Computed values

HSE06 on r²SCAN+rVV10 geometries gives single-layer GaSe-structured InS atop a polar single layer of α-In₂Se₃-structured Ga₂Se₃ (1×1 on 1×1 cells, the polar layer strained to fit, as the polar layer's dipole switches from away from GaSe-type InS to toward it) (remark: not checked against measurements) a change in the mean electrostatic potential at GaSe-type InS's atoms relative to the polar layer's of 1.217 V. DFT (r2SCAN) predicts that an In atom (with a share of the trapped electrons; neighbours O at 2.22, 2.31, 2.32 and 2.45 Å; nearest metal In at 2.84 Å; 3.53 Å from the defect) at interstitial H (charge -1; as a hydroxyl; nearest metals Zn at 2.7 Å, In at 2.7 Å, In at 3.1 Å, Zn at 3.2 Å and Ga at 3.3 Å) in amorphous In-Ga-Zn oxide (In:Ga:Zn = 1:4:1) (remark: such values missed their lab check, which had only other elements; a learned potential made the glass; metals trap two of the electrons, and in HSE06 such forms are almost never as stable as charge +1) has a nuclear quadrupole interaction constant C_Q(¹¹⁵In) of -328 MHz and a quadrupolar asymmetry parameter ηQ of 0.55. r²SCAN + T-matrix gives Sb_Ga in gallium nitride GaN (charge state +1, 1 unpaired electron) (remark: not checked against measurements; the defect's scattering is probably a little low; a charged defect's resonance can depend on the cell's size; leaves out scattering by the defect's spin or reorientation) a lowest phonon scattering resonance frequency (sharp or broad) from phase-shift analysis of 1.5 THz. DFT (r2SCAN) gives an O atom (bonded to 2 Ga and 1 Zn; 2.93 Å from the defect) at interstitial H (charge -1; as a hydroxyl; nearest metals Ga at 2.3 Å, Zn at 2.4 Å, Zn at 2.7 Å, In at 2.8 Å and Ga at 2.8 Å) in a-InGaZnO (In:Ga:Zn = 1:3:2) (remark: such values missed their lab check; a learned potential made the glass; metals trap two of the electrons, and in HSE06 such forms are almost never as stable as charge +1; includes a lasting rearrangement of the glass) a C_Q (e²qQ/h) of ¹⁷O of 5.06 MHz and a quadrupolar asymmetry parameter ηQ of 0.47. DFT (r2SCAN) predicts that Mn on Ir's site in Ir (space group Fm-3m) (108-site supercell) has a net Bader charge of manganese of 0.99 e, a closest Mn-Ir contact of 2.71 Å, a Mn off-site displacement of 0.00 Å, a Mn coordination number (CN) of 12, a trace of the relaxation volume tensor of -1.0 Å^3 and an isotropic part of the elastic dipole tensor of -2.4 eV. DFT (r2SCAN) gives an O atom (neighbours Ga at 1.82 Å (which has 4 O), Ga at 1.88 Å (4 O), In at 2.22 Å (4 O); 4.44 Å from the defect) at interstitial H (charge 0; as a hydroxyl; nearest metals Ga at 2.4 Å, Zn at 2.6 Å, In at 2.7 Å, Ga at 3.2 Å and Zn at 3.2 Å) in low-density amorphous InGaZnO₄ (4.75 g/cm³) (remark: not checked against measurements; a learned potential made the glass; it may ionize in a larger cell) a ¹⁷O Fermi contact term of -71.3 MHz, a principal ¹⁷O HFCC (smallest in magnitude) of -65.6 MHz, a principal value of A(¹⁷O) with the second-largest magnitude of -65.7 MHz and a principal ¹⁷O hyperfine coupling constant of largest magnitude of -82.6 MHz. r²SCAN on HSE06 geometries predicts that the S_C-Mg_C associate in C (space group No. 227) (charge -1, spin 1/2, about Cs symmetry, nucleus: C with 3 C at 1.50 to 1.52 Å and 1 S at 1.84 Å, 1.84 Å from the atom with the most spin) (remark: this charge is never the stable one; probably depends on the cell's size; in a test radical the isotropic part was over 25% off the all-electron value) has an isotropic HFCC for ¹³C of 171 MHz and an anisotropic ¹³C HFC A_aniso (A∥ = A_iso + 2A_aniso) of 15.5 MHz. rev-vdW-DF2 predicts that Co(CH3CH(CH3)NC(CH2)NCH(CH3)CH3)(iPr-amd) adsorbed on Co/Si-terminated CoSi2(110) (iPr-amd: N,N'-diisopropylacetamidinate) has a longest Co-N bond length in the adsorbate of 2.13 Å.